With DFT-r2SCAN, we obtain for MgNiSn2 (Cmmm) a Fermi-level DOS projected onto Ni 3d orbitals (per eV per Ni atom) of 0.27, a Fermi-level DOS projected onto Sn 5s orbitals (per eV per Sn atom) of 0.061 and a Fermi-level DOS projected onto Sn 5p orbitals (per eV per Sn atom) of 0.27. Calculations on SrAgTeF (P4/nmm) with DFT-r2SCAN yield a VB1–VB2 splitting of 0.00 eV. Calculations on K₂NaSbSe₄ (I-42m) with r2SCAN+rVV10 yield a VB1–VB2 splitting of 0.00 eV. With DFT-r2SCAN, we obtain for BaRhPuO₆ (P-31c) an E_form of -2.24 eV/atom.